Calculated properties

formula, symmetry, theory, result
MgAlON, Pca21, r2SCAN, c-axis hole effective mass 0.70 m_e; effective mass of holes in the a direction 3.0 m_e
vanadyl molybdate (VMoO5), P4/n, r²SCAN+U+rVV10, average partial charge on vanadium by Bader partitioning 2.19 e; average partial charge on molybdenum by Bader partitioning 2.82 e; average partial charge on oxygen by Bader partitioning -1.00 e